DFT results

| Compound | Symmetry | System | Theory | Remark | Result |
|---|---|---|---|---|---|
| KLaZr2O6 | P4/mmm | on the lattice of KLaTi2O6 | PBEsol | - | average nearest-neighbor distance 2.092 angstrom; mean Zr-site bond distance (CN = 6) 1.963 angstrom |
| Ge1 Sn1 Y1 | No. 63 | on the lattice of YAlGe | PBE | - | average nearest-neighbor distance 2.856 angstrom; mean Sn-site bond distance (CN = 10) 2.964 angstrom |
| Ca1 Li4 N2 | No. 141 | +2.4% biaxial strain in the (001) plane, other dimensions held | PBEsol | - | average nearest-neighbor distance 2.045 angstrom; d_min(Li–first shell) 1.914 angstrom; longest Li bond length in the first coordination shell 2.183 angstrom |
| InGaAs2 | R3m | on the lattice of InGaP2 | PBEsol | - | average nearest-neighbor distance 2.408 angstrom; mean As-site bond distance (CN = 4) 2.455 angstrom |
| Ge1 O8 Si3 | No. 12 | +2.4% biaxial strain in the (001) plane, other dimensions held | PBEsol | - | average nearest-neighbor distance 1.815 angstrom; d_min(Ge–first shell) 1.897 angstrom; longest Ge bond length in the first coordination shell 1.933 angstrom |
| Al1 Ga1 N8 Y6 | No. 156 | on the lattice of In6GaAlN8 | PBEsol | - | average nearest-neighbor distance 1.980 angstrom; mean Y-site bond distance (CN = 4) 2.172 angstrom |
| Ba1 Hf1 O6 Sr1 Zr1 | No. 47 | +0.75% shear strain between [001] and [010] | PBEsol | doubtful: the cells may differ in a second way, such as a distortion that only some of them made, so their differences needn't come from the stated change | average nearest-neighbor distance 2.212 angstrom; d_min(Hf–first shell) 2.064 angstrom; longest Hf bond length in the first coordination shell 2.084 angstrom |
| Ge1 S1 Se1 | - | two-dimensional crystal, on the lattice of PtSSe | PBEsol | - | average nearest-neighbor distance 2.507 angstrom; vertical distance between the top and bottom atoms 2.826 angstrom; mean Ge-site bond distance (CN = 6) 2.520 angstrom |
| As3 Cu1 Sn4 | No. 187 | on the lattice of CuCd4As3 | PBEsol | - | average nearest-neighbor distance 2.663 angstrom; first-shell ⟨d⟩ at the Sn site 2.980 angstrom |
| Ga2 Ge1 Se2 Te2 | No. 119 | on the lattice of GeSc2Se2Te2 | r2SCAN | - | average nearest-neighbor distance 2.705 angstrom; mean Ga-site bond distance (CN = 6) 2.825 angstrom |
| Al4 S1 Se1 Te2 | - | two-dimensional crystal | PBE | - | average nearest-neighbor distance 2.520 angstrom; vertical distance between the top and bottom atoms 5.067 angstrom; lattice parameter along the a axis 3.904 angstrom; lattice parameter b 6.750 angstrom; mean Al-site bond distance (CN = 4) 2.561 angstrom |
| Fe5 Ni1 | No. 65 | +2.25% shear strain between [100] and [010] | PBE | - | average nearest-neighbor distance 2.464 angstrom; d_min(Fe–first shell) 2.459 angstrom; longest Fe bond length in the first coordination shell 2.488 angstrom |
| N1 Ta1 | No. 194 | on the lattice of MoN | PBE | - | average nearest-neighbor distance 2.176 angstrom; mean Ta-site bond distance (CN = 6) 2.176 angstrom |
| O5 S1 Sn2 | No. 12 | on the lattice of Pb2SO5 | r2SCAN | - | average nearest-neighbor distance 1.769 angstrom |
| ScBN2 | P-62m | on the lattice of AlBN2 | rev-vdW-DF2 | - | average nearest-neighbor distance 1.526 angstrom; mean Sc-site bond distance (CN = 3) 1.888 angstrom |
| O2 Ti1 | No. 180 | +4.5% shear strain between [1-100] and [11-20] | PBEsol | - | average nearest-neighbor distance 1.807 angstrom; d_min(O–first shell) 1.803 angstrom; longest O bond length in the first coordination shell 1.814 angstrom |
| PbGeSiN4 | Pm | on the lattice of SnGeSiN4 | PBE | - | average nearest-neighbor distance 1.829 angstrom; mean Pb-site bond distance (CN = 4) 2.124 angstrom |
| Se2 Si1 Sn2 Te4 | - | two-dimensional crystal | r2SCAN | - | average nearest-neighbor distance 2.700 angstrom; vertical distance between the top and bottom atoms 3.646 angstrom; lattice parameter along the a axis 3.933 angstrom; lattice parameter b 20.32 angstrom; mean Si-site bond distance (CN = 6) 2.662 angstrom |
| Mo1 N2 Nb1 | No. 156 | on the lattice of HfMoN2 | PBEsol | - | average nearest-neighbor distance 2.212 angstrom; mean Nb-site bond distance (CN = 6) 2.239 angstrom |
| Br2 Ca1 | - | two-dimensional crystal | PBE | - | average nearest-neighbor distance 2.925 angstrom; vertical distance between the top and bottom atoms 3.119 angstrom; lattice parameter along the a axis 4.285 angstrom; mean Ca-site bond distance (CN = 6) 2.925 angstrom |
| Cd5 Mg1 S3 Se3 | No. 156 | -1.5% biaxial strain in the (0001) plane, other dimensions held | PBE | - | average nearest-neighbor distance 2.550 angstrom; d_min(S–first shell) 2.446 angstrom; longest S bond length in the first coordination shell 2.565 angstrom |
| Hf4 S3 Se2 Te3 | - | two-dimensional crystal, -1% biaxial strain in its plane | PBE | - | average nearest-neighbor distance 2.646 angstrom; vertical distance between the top and bottom atoms 3.976 angstrom; d_min(Te–first shell) 2.879 angstrom; longest Te bond length in the first coordination shell 2.918 angstrom |
| CdSnO2 | P4/mmm | on the lattice of CdZnO2 | PBE | - | average nearest-neighbor distance 2.293 angstrom; mean Sn-site bond distance (CN = 6) 2.299 angstrom |
| Mo1 Re1 S8 W2 | No. 187 | +1.5% shear strain between [1-100] and [11-20] | r2SCAN+D3(BJ) | - | average nearest-neighbor distance 2.395 angstrom; d_min(Mo–first shell) 2.397 angstrom; longest Mo bond length in the first coordination shell 2.409 angstrom |
| Cd6 S2 Se1 Te3 | No. 8 | +2% biaxial strain in the (001) plane, other dimensions held | LDA | - | average nearest-neighbor distance 2.627 angstrom; d_min(S–first shell) 2.526 angstrom; longest S bond length in the first coordination shell 2.591 angstrom |
| Bi1 Co1 Sb1 Te4 | - | two-dimensional crystal | PBE | - | average nearest-neighbor distance 2.864 angstrom; vertical distance between the top and bottom atoms 10.60 angstrom; lattice parameter along the a axis 4.140 angstrom; mean Co-site bond distance (CN = 6) 2.696 angstrom |
| Al2 Ga3 In1 N6 | No. 8 | +1.12% shear strain between [100] and [010] | PBE | - | average nearest-neighbor distance 1.940 angstrom; d_min(N–first shell) 1.869 angstrom; longest N bond length in the first coordination shell 2.176 angstrom |
| Nb1 O8 Ti1 V2 | No. 35 | +4.5% shear strain between [001] and [100] | PBE | - | average nearest-neighbor distance 1.915 angstrom; d_min(Ti–first shell) 1.910 angstrom; longest Ti bond length in the first coordination shell 2.140 angstrom |
| Ba2 Bi1 Nb1 O6 | No. 123 | on the lattice of YBa2NbO6 | PBEsol | - | average nearest-neighbor distance 2.220 angstrom; mean Bi-site bond distance (CN = 6) 2.174 angstrom |
| Nb1 Re1 S6 W1 | - | two-dimensional crystal, +2.4% biaxial strain in its plane | r2SCAN | - | average nearest-neighbor distance 2.421 angstrom; vertical distance between the top and bottom atoms 3.135 angstrom; d_min(S–first shell) 2.395 angstrom; longest S bond length in the first coordination shell 2.474 angstrom |
| Hf4 Se10 Ti1 | - | two-dimensional crystal, +1% biaxial strain in its plane | r2SCAN | - | average nearest-neighbor distance 2.642 angstrom; vertical distance between the top and bottom atoms 3.117 angstrom; d_min(Hf–first shell) 2.649 angstrom; longest Hf bond length in the first coordination shell 2.688 angstrom |
| C1 Hf1 N1 Ti1 | No. 123 | +1.5% biaxial strain in the (001) plane, other dimensions held | PBE | - | average nearest-neighbor distance 2.252 angstrom; d_min(Ti–first shell) 2.252 angstrom; longest Ti bond length in the first coordination shell 2.252 angstrom |